- gaseous GaCl2(OCH2CF3), name: dichloro(2,2,2-trifluoroethoxo)gallium: PBE0-D3(BJ)//ωB97X-D3(BJ) (remark: not checked against measurements) vertical ionisation energy (VIE) 10.94 eV, ionization energy (adiabatic) 10.18 eV, adiabatic electron affinity (AEA) 1.91 eV, vertical detachment energy (VDE) of the anion 3.57 eV
- clean Mo(110), reaction [C2H5O]* + Mo(NtBu)2(NMe2)2 → NMe2* + [C2H5O]Mo(NtBu)2(NMe2) (Mo(NtBu)2(NMe2)2 = bis(tert-butylimido)bis(dimethylamido)molybdenum) at a full inhibitor layer of ethanol (bound by EtOH → C2H5O* + ½ H2; 5.9 per nm²), less one molecule per cell,, 1.54 nm² cell: optB88-vdW//r²SCAN+rVV10 (remark: not checked against measurements; a lower path may exist; an unconfirmed saddle; the reference layer relaxed to a lower form) transition-state energy relative to the separated reactants 1.87 eV, E$_{TS}$ − E$_{IS}$, with the adsorbed state as initial state (IS) 2.84 eV
- non-crystalline In–Ga–Zn oxide with [In]:[Ga]:[Zn] = 4:2:3, In atom (bonded to 5 O; 3.92 Å from the defect) at an O vacancy (charge 0; the missing O was bonded to 2 In and 2 Zn; nearest metals In at 2.1 Å, Zn at 2.1 Å, Zn at 2.6 Å, In at 3.2 Å and In at 3.5 Å): HSE06 on r²SCAN geometries (remark: such values missed their lab check, which had only other elements; a learned potential made the glass; it may ionize in a larger cell; includes a lasting rearrangement of the glass) nuclear quadrupole interaction constant C_Q(¹¹⁵In) 202 MHz
- Ni$_2$Al$_3$ (space group #164), C interstitial migration: r²SCAN+rVV10 on rescaled r²SCAN geometries (remark: not checked against measurements) diffusion barrier in the (001) plane without zero-point correction 0.51 eV, diffusion barrier in the (001) plane with r2SCAN zero-point correction 0.47 eV
- gas-phase dissociation iBu → iPr + CH2, parent molecule: isobutyl radical: ωB97M-V//ωB97X-D3(BJ) (remark: not checked against measurements) ΔE$_{diss}$(0 K) 4.09 eV
- amorphous InGaZnO4 of low density (5.24 g/cm³), O atom (bonded to 3 Zn; 2.98 Å from the defect) at an O vacancy (charge 0; the missing O was bonded to 1 In, 1 Ga and 1 Zn; nearest metals Ga at 1.5 Å, Zn at 1.7 Å, In at 2.3 Å, Zn at 3.0 Å and Zn at 3.2 Å): DFT-r2SCAN (remark: not checked against measurements; a learned potential made the glass; the structure isn't a minimum in HSE06; with the core hole its sign may differ) initial-state O 1s binding energy relative to the average for oxygen in the defect-free film -0.44 eV, initial-state O 1s core-level shift (CLS) from the same atom's binding energy in the pristine structure -0.02 eV
- interstitial nitrogen at the coincidence boundary between NiAl(110) and the Si-terminated (111) surface of 3C-SiC, one solute atom per 1.16 nm², matched at 10:14 surface cells, rotated by 10.9°, SiC strained by 1.4% and -0.6%: DFT-r2SCAN (remark: not checked against measurements; an idealized interface, with no sites tried inside the SiC) minimum segregation energy over all sites, referenced to an interstitial site in bulk NiAl (negative = attractive) -2.93 eV
- reaction GeH$_2$I(g) + e⁻ → GeH$_2$⁻(g) + I(g): ωB97M-V//ωB97X-D3(BJ) (remark: not checked against measurements) thermochemical threshold at 0 K 0.68 eV